Simulation summary

When a (010)-oriented Cs2Sb surface (Pnma) (9.5 Å slab) is calculated with hybrid DFT (HSE06) (remark: doubtful: it includes the strain energy of another functional's geometry), the surface energy is 0.22 J/m^2. We ran optB88-vdW on SnGe6Si (R3) and found that its N(E) within ~0.4 eV of E_F is 0.225 states/eV per atom. When a (10-10)-oriented SrIrRh2Ga4 surface (R-3m) (6.1 Å slab) is calculated with DFT (r2SCAN), the work function Φ is 3.85 eV. We ran DFT (r2SCAN) on ZrCoBC (P4/nmm) and found that its lattice parameter along the a axis is 3.374 angstrom, its unit-cell parameter c is 7.405 angstrom, its calculated density is 6.816 g/cm³, its average nearest-neighbour interatomic distance is 1.841 angstrom and its minimum atomic pair distance r_min is 1.564 angstrom. We ran DFT-PBEsol on the point defect Nb_V in VCr3 (P4/mmm) (1 out of 8) and found that its substitution energy is 0.85 eV. We ran DFT (r2SCAN) on Ga substituting for Ni in MgRh2NiN (P4/mmm) (1 in 6) and found that its N(E) within ~0.4 eV of E_F is 0.511 states/eV per atom. When the point defect Cr_Rh in NaRhSe2 (R-3m) (1 out of 7) is calculated with hybrid DFT (HSE06), the theoretical largest gap near E_F is 1.617 eV, the theoretical energy gap between occupied and unoccupied states is 1.617 eV, the total spin moment per cell is 3 μB and the max. atomic spin moment m_s is 3.140 μB. We ran DFT (r2SCAN) on ordered CaSe0.8Te0.2 (I4/m) (remark: doubtful) and found that its average electron effective mass is 0.39 mₑ. When HgAlGaSe2 (C2/m) is calculated with AM05 (remark: doubtful), the average electron effective mass is 0.28 mₑ. When a (110)-oriented film of Pb3SnSe4 (t_film ≈ 12 Å, surface ∥ parent {100}_cubic, outermost Sn → Cd) is calculated with DFT-PBEsol, the ionization potential is 4.27 eV. When a (110)-oriented NbPt2 surface (I4/mmm) (9.6 Å slab) is calculated with DFT (r2SCAN), the average nearest-neighbour interatomic distance is 2.691 angstrom, the film thickness t from the outermost nuclear positions is 7.077 angstrom and the minimum atomic pair distance r_min is 2.678 angstrom. When AuInSn2 (R3m) is calculated with DFT (r2SCAN), the N(E) within ~0.2 eV of E_F is 0.386 states/eV per atom and the avg. Fermi velocity v_F is 9.572 10⁵ m/s. When a (100)-oriented TiTa8 surface (I4/mmm) (4.9 Å slab) is calculated with DFT (r2SCAN), the surface energy is 2.66 J/m^2. We ran HSE12s on a (11-20)-oriented In2Al2NP3 surface (P3m1) (7.7 Å slab) and found that its theoretical band gap E_g is 1.91 eV. We ran r2SCAN+SOC on CoCuSnBi (P3m1) and found that its N(E) within ~0.4 eV of E_F is 0.606 states/eV per atom. We ran vdW-DF2 on RhNiGe (F-43m) and found that its N(E) within ~0.4 eV of E_F is 0.569 states/eV per atom. When Al substituting for Ge in Zr2TiGeO8 (I-4) (1 in 4) is calculated with DFT (LDA) (remark: doubtful: it includes the strain energy of another functional's geometry), the substitution energy is -1.29 eV. We ran DFT (r2SCAN) on the point defect V_Ti⁰ in Ti2IrAl3 (P63/mmc) (36 atoms per supercell, pure elements as reference) and found that its defect formation enthalpy ΔH_f is 3.06 eV. When a (100)-oriented Co2Cu5 surface (C2/m) (4.1 Å slab) is calculated with PBEsol+DMFT, the largest paramagnetic-state d-shell local moment at long times is 1.263 μB, the highest instantaneous on-site magnetic moment of the d electrons is 1.722 μB and the mass enhancement m*/m is 3.680. We ran SevenNet-l3i5 (machine-learned potential) on the point defect V_K⁰ in K2TeBr4I2 (I4/m) (36 atoms per supercell, pure elements as reference) and found that its defect formation enthalpy ΔH_f is 3.37 eV. When a (100)-oriented Nb2Cu surface (P4/nmm) (8.1 Å slab) is calculated with DFT (r2SCAN), the work function Φ is 3.58 eV. We ran DFT (r2SCAN) on a (100)-oriented Th2Pd2In surface (P4/mbm) (3.9 Å slab) and found that its surface energy is 1.52 J/m^2. When Ni substituting for Co (site 1 of 8) in NbVCo2Ge2 (Pm) (1 in 16) is calculated with DFT (r2SCAN), the substitution energy is 0.56 eV. When a (0001)-oriented film of Ir3Rh (about 11 Å thick, with cobalt in place of the outermost iridium) is calculated with DFT (LDA), the work function Φ is 4.96 eV. When Eu2CuAu3Ge4 (C222) is calculated with DFT-PBEsol, the calculated density is 10.73 g/cm³, the average nearest-neighbour interatomic distance is 2.647 angstrom, the lattice parameter along the a axis is 6.109 angstrom, the cell parameter along the b axis is 10.37 angstrom, the unit-cell parameter c is 6.099 angstrom and the mean Cu–neighbor distance (4 nearest neighbors) is 2.479 angstrom. We ran DFT-PBEsol on a (010)-oriented Ti3Se surface (Cmcm) (4.7 Å slab) and found that its surface energy is 2.07 J/m^2. We ran r2SCAN+D3(BJ)-ATM on NbVO5 (Pnma) and found that its theoretical largest gap near E_F is 2.337 eV and its theoretical energy gap between occupied and unoccupied states is 2.337 eV. When a (110)-oriented Fr2KAlCl6 surface (Fm-3m) (11.2 Å slab) is calculated with N12-SX, the theoretical band gap E_g is 5.16 eV. We ran PET-OMat-S (machine-learned potential) on Ta3NbNi16Al4 (P-43m) and found that its maximum phonon frequency at Γ (simulation cell) is 421.3 cm-1. When ordered Mo1.5W1.5Si (R32) is calculated with DFT (r2SCAN), the average volume per atom is 14.7 Å³/atom. When a (010)-oriented LiP surface (P21/c) (12.3 Å slab) is calculated with DFT (LDA), the theoretical band gap E_g is 0.00 eV. When the (11-20) surface of Cs3Rb3Bi2 (P3m1) (16.1 Å film) is calculated with DFT (r2SCAN), the surface energy is 0.21 J/m^2.